Task: estimate the GGA-PBEsol result for CoMn5 (P-62m).
Answer: formation enthalpy -0.06 eV atom⁻¹